PBEsol predicts that ZrHfN<sub>2</sub> (P4/mmm, No. 123) (remark: without LO-TO splitting) has a highest Γ-point phonon frequency of 522 cm⁻¹.
PET-MAD-S 1.6 (machine-learned potential) predicts that FeB-type TiSi (Pnma) (+1.5% biaxial strain in the (001) plane) has an energy difference ΔE with respect to the unstrained lattice of 6.089 meV atom⁻¹ and an average of the two in-plane principal stresses (tension taken as positive) of 4.288 GPa.
r2SCAN predicts that Ag<sub>3</sub>Au (Cmmm, No. 65) (in the Ag<sub>3</sub>In lattice) has a DOS near E<sub>F</sub> (about ±0.2 eV) of 0.269 states/eV per atom.
GFN1-xTB (tight binding) predicts that PtS<sub>2</sub> (P-3m1, No. 164) (-1.6% (0001) biaxial strain) has an energy difference ΔE with respect to the unstrained lattice of 0.427 meV atom⁻¹ and an average of the two in-plane principal stresses (tension taken as positive) of -0.111 GPa.